Calculated properties

[SevenNet-0 (machine-learned potential)] tantalum vanadium carbide TaVC2 (P4/mmm): lowest zone-centre optic mode frequency (negative when imaginary) = 125.8 cm^-1
[SevenNet-l3i5 (machine-learned potential)] L10 AuAg, +1% (100) biaxial strain, out-of-plane dimension fixed: lowest zone-centre optic mode frequency (negative when imaginary) = 86.65 cm^-1